Calculated properties

Task: estimate the DFT-PBEsol result for a neutral Ag vacancy in AgNiLa2 (No. 11) (relative to the pure elements, supercell of 32 atoms).
Answer: formation energy 0.84 eV

Task: estimate the DFT-HSE06 result for a neutral Te vacancy (site 1 of 3) in ordered Mg0.25Cd0.75Se0.25Te0.75 (No. 25) (relative to the pure elements, supercell of 32 atoms) (remark: doubtful: it includes the strain energy of another functional's geometry).
Answer: formation energy 2.90 eV

Task: estimate the DFT-HSE06 result for a neutral O vacancy (site 1 of 8) in ordered Mg0.5Cd0.25Zn0.25O (No. 6) (relative to the pure elements, supercell of 64 atoms).
Answer: formation energy 2.88 eV

Task: estimate the rev-vdW-DF2 result for a neutral Mg-on-Pt antisite (site 2 of 4) in MgPt9Al2 (P4/mmm) (48-atom cell, from the pure elements) (remark: doubtful: it includes the strain energy of another functional's geometry).
Answer: formation energy -0.93 eV

Task: estimate the DFT-r2SCAN result for a neutral In vacancy (site 1 of 2) in Ga6In2N7As (No. 156) (relative to the pure elements, supercell of 48 atoms).
Answer: formation energy 5.16 eV

Q: What does DFT-PBEsol give for a neutral C vacancy (site 4 of 8) in ZrSiC2 (No. 156) (relative to the pure elements, supercell of 48 atoms)?
A: The formation energy is 1.27 eV.

Q: What does DFT-HSE06 give for a neutral B interstitial in Mo2RhPt (P4/mmm) (32-atom cell, from the pure elements) (remark: doubtful: it includes the strain energy of another functional's geometry)?
A: The formation energy is 0.44 eV.

Task: estimate the DFT-PBEsol result for a neutral Sc vacancy (site 1 of 3) in Sc5AlN6 (Pmmm) (48-atom cell, from the pure elements).
Answer: formation energy 9.57 eV

Task: estimate the DFT (LDA) result for a neutral H interstitial defect in In6NAs5 (No. 8) (relative to the pure elements, supercell of 36 atoms) (remark: doubtful: it includes the strain energy of another functional's geometry).
Answer: formation energy -0.29 eV

Task: estimate the DFT-HSE06 result for a neutral P vacancy (site 2 of 2) in In4NP3 (No. 38) (relative to the pure elements, supercell of 32 atoms) (remark: doubtful: it includes the strain energy of another functional's geometry).
Answer: formation energy 1.69 eV

Task: estimate the DFT-r2SCAN result for a neutral Ti vacancy in MoV2TiN4 (No. 156) (relative to the pure elements, supercell of 32 atoms).
Answer: formation energy 2.82 eV

Task: estimate the DFT-HSE06 result for a neutral Pd vacancy (next to 4 Mg, 6 Pd and 2 Y) in Pd5YMg2 (No. 139) (relative to the pure elements, supercell of 32 atoms) (remark: doubtful: it includes the strain energy of another functional's geometry).
Answer: formation energy 1.95 eV

Task: estimate the DFT (LDA) result for a neutral As vacancy (site 1 of 2) in TiSc5As6 (No. 12) (relative to the pure elements, supercell of 36 atoms) (remark: doubtful: it includes the strain energy of another functional's geometry).
Answer: formation energy 3.42 eV

Q: What does r2SCAN+SOC give for a neutral B interstitial in MoN (Pm-3m) (24-atom cell, Mo-rich)?
A: The formation energy is -0.25 eV.

Task: estimate the DFT-HSE06 result for the neutral Au self-interstitial in AlZn4Au3Sr2 (No. 115) (relative to the pure elements, supercell of 30 atoms) (remark: doubtful: it includes the strain energy of another functional's geometry).
Answer: formation energy 0.76 eV

Q: What does DFT-HSE06 give for a neutral O interstitial defect in Al5InAs6 (No. 1) (relative to the pure elements, supercell of 36 atoms) (remark: doubtful: it includes the strain energy of another functional's geometry)?
A: The formation energy is -1.56 eV.

Q: What does DFT-r2SCAN give for a neutral O vacancy (next to 1 Te) in Ba2La2CoTe2O12 (R-3) (38-atom cell, from the pure elements)?
A: The formation energy is 2.71 eV.

Q: What does SevenNet-0 (machine-learned potential) give for a neutral Al-on-Fe antisite defect (site 2 of 2) in Al4Fe8U (No. 12) (relative to the pure elements, supercell of 26 atoms)?
A: The formation energy is -0.87 eV.

Q: What does DFT-r2SCAN give for a neutral Cu interstitial in GdTlS2 (R-3m) (28-atom cell, from the pure elements)?
A: The formation energy is 1.82 eV.

Q: What does PET-MAD-S 1.6+D3(BJ) (machine-learned potential) give for a neutral Ga vacancy (site 3 of 3) in Ga2InAs3 (No. 25) (relative to the pure elements, supercell of 24 atoms)?
A: The formation energy is 3.63 eV.

Q: What does rev-vdW-DF2 give for a neutral Sc vacancy (next to 6 Hf and 6 Sc) in Hf2Sc7 (No. 162) (27-atom simulation cell, Sc-rich chemical potentials) (remark: doubtful: it includes the strain energy of another functional's geometry)?
A: The formation energy is 2.29 eV.

Task: estimate the DFT-PBEsol result for a neutral Li interstitial defect in IrScBaO6 (No. 149) (relative to the pure elements, supercell of 27 atoms) (remark: doubtful).
Answer: formation energy -3.10 eV

Q: What does BEEF-vdW give for a neutral Si vacancy in Al3RhMg3Si2 (No. 157) (relative to the pure elements, supercell of 54 atoms) (remark: doubtful: it includes the strain energy of another functional's geometry)?
A: The formation energy is 0.79 eV.

Q: What does PET-OMat-S (machine-learned potential) give for a neutral As vacancy (site 1 of 2) in B3N2As (No. 156) (relative to the pure elements, supercell of 48 atoms)?
A: The formation energy is -1.74 eV.